First-principles data

Q: What does r2SCAN+rVV10 give for BaIn₂Sb₂ (R3̄m, No. 166)?
A: The C11 is 76.7 GPa, the C12 is 20.0 GPa, the C13 is 26.1 GPa, the C33 is 63.6 GPa, the C44 is 24.9 GPa and the C14 is 12.7 GPa.

Task: estimate the DFT (r2SCAN) result for SrRhTeO₆ (P3̄1c, No. 163).
Answer: C11 224 GPa, C12 113 GPa, C13 59.6 GPa, C33 112 GPa, C44 42.2 GPa and C15 15.2 GPa

Q: What does DFT (r2SCAN) give for Sc₄B₃C₄ (Cmmm, No. 65)?
A: The C44 is 8.8 GPa, the C55 is 136 GPa and the C66 is 11.6 GPa.

Task: estimate the r2SCAN+rVV10 result for ordered InSe₀.₅S₀.₅ (P3m1, No. 156) (remark: elastically unstable).
Answer: C11 45.2 GPa, C12 17.2 GPa, C13 3.8 GPa, C33 21.7 GPa, C44 -6.0 GPa and C14 -0.8 GPa

Q: What does DFT (r2SCAN) give for Sc₂TiPt₂In₃ (Amm2, No. 38)?
A: The C11 is 146 GPa, the C12 is 82.9 GPa, the C13 is 72.4 GPa, the C22 is 184 GPa, the C23 is 88.3 GPa and the C33 is 203 GPa.

Q: What does r2SCAN+rVV10 give for K₂SnSe₃ (P1̄, No. 2)?
A: The C24 is 7.7 GPa, the C25 is -0.9 GPa, the C26 is -0.6 GPa, the C34 is -0.9 GPa, the C35 is 1.1 GPa and the C36 is 0.3 GPa.

Q: What does DFT (r2SCAN) give for Fe₂Si₃ (P3̄m1, No. 164)?
A: The C11 is 392 GPa, the C12 is 151 GPa, the C13 is 123 GPa, the C33 is 459 GPa, the C44 is 102 GPa and the C14 is -18.2 GPa.

Q: What does DFT (r2SCAN) give for NaAgZr₂F₁₁ (P1̄, No. 2)?
A: The C45 is -9.1 GPa, the C46 is 0.6 GPa and the C56 is -14.9 GPa.

Task: estimate the DFT (r2SCAN) result for Ti2AgC (R-3m).
Answer: C11 285 GPa, C12 74.4 GPa, C13 60.4 GPa, C33 233 GPa, C44 51.5 GPa and C14 24.3 GPa

Task: estimate the DFT (r2SCAN) result for BaAg2GeS4 (I222).
Answer: C44 16.8 GPa, C55 18.6 GPa and C66 23.5 GPa

Task: estimate the r2SCAN+U result for MnNbVO₆ (Cm, No. 8).
Answer: C46 -2.0 GPa

Task: estimate the DFT (r2SCAN) result for ordered Zr₀.₅Ti₀.₅CuSi₂ (P4mm, No. 99).
Answer: C11 244 GPa, C12 104 GPa, C13 91.0 GPa, C33 198 GPa, C44 119 GPa and C66 118 GPa

Q: What does DFT (r2SCAN) give for TaRu3 (P63/mmc)?
A: The C11 is 392 GPa, the C12 is 262 GPa, the C13 is 216 GPa, the C33 is 500 GPa and the C44 is 110 GPa.

Task: estimate the r2SCAN+U result for Y₂CoPdO₆ (P2₁/c, No. 14).
Answer: C44 94.6 GPa, C55 58.9 GPa, C66 70.7 GPa, C15 6.2 GPa, C25 2.9 GPa and C35 -8.1 GPa

Q: What does r2SCAN+U give for K₂Co(HPO₃)₂·2H₂O (C2/m, No. 12)?
A: The C44 is 2.9 GPa, the C55 is 12.8 GPa, the C66 is 2.7 GPa, the C15 is -1.2 GPa, the C25 is 2.1 GPa and the C35 is -9.3 GPa.

Task: estimate the r2SCAN+U result for Ba2LaCr2TaO8 (P4/mmm).
Answer: C11 346 GPa, C12 86.8 GPa, C13 66.1 GPa, C33 180 GPa, C44 77.9 GPa and C66 107 GPa

Task: estimate the DFT (r2SCAN) result for Cu₆AuIn (P6̄m2, No. 187).
Answer: C11 192 GPa, C12 130 GPa, C13 101 GPa, C33 235 GPa and C44 36.8 GPa

Task: estimate the r2SCAN+rVV10 result for oxammite ((NH₄)₂C₂O₄·H₂O).
Answer: C44 12.3 GPa, C55 11.5 GPa and C66 16.5 GPa

Q: What does r2SCAN+rVV10 give for C₁₄H₂₀FNOS (P2₁, No. 4)?
A: The C44 is 3.5 GPa, the C55 is 4.2 GPa, the C66 is 6.5 GPa, the C15 is -0.2 GPa, the C25 is 0.1 GPa and the C35 is -0.4 GPa.

Task: estimate the r2SCAN+rVV10 result for SbTe₅ (P2/m, No. 10).
Answer: C44 17.6 GPa, C55 20.4 GPa, C66 7.7 GPa, C15 4.5 GPa, C25 22.8 GPa and C35 -8.0 GPa

Q: What does r2SCAN+rVV10 give for C₁₀H₉ClN₂O (P1̄, No. 2)?
A: The C44 is 5.6 GPa, the C55 is 7.0 GPa, the C66 is 4.3 GPa, the C14 is 0.0 GPa, the C15 is -1.8 GPa and the C16 is 1.6 GPa.

Task: estimate the DFT (r2SCAN) result for Au₃GaAl₂ (P2₁/m, No. 11).
Answer: C11 208 GPa, C12 105 GPa, C13 84.6 GPa, C22 114 GPa, C23 89.2 GPa and C33 176 GPa

Q: What does DFT (r2SCAN) give for Mg₇Rh₂Sn₂ (Immm, No. 71)?
A: The C55 is 46.8 GPa and the C66 is 26.8 GPa.

Q: What does DFT (r2SCAN) give for HfTa₅C₄ (C2/m, No. 12)?
A: The C44 is 157 GPa, the C55 is 99.8 GPa, the C66 is 129 GPa, the C15 is -9.1 GPa, the C25 is -4.0 GPa and the C35 is 18.7 GPa.